Computed values

crystal  system  theory  remark  change in n-type Schottky barrier height, ΔSBH_n (positive with rising EWF) [eV]
an O vacancy in a stack of orthorhombic Hf0.5Zr0.5O2 between TiN(111) electrodes  1.4 Å from the electrode's outer plane at interface 2, at a site bonded to 2 Hf + 3 Ti, 6.3×10¹³ per cm²  r2SCAN  one site in one model; the oxide holds a little charge at the Fermi level; only its sign was checked against measurements  0.01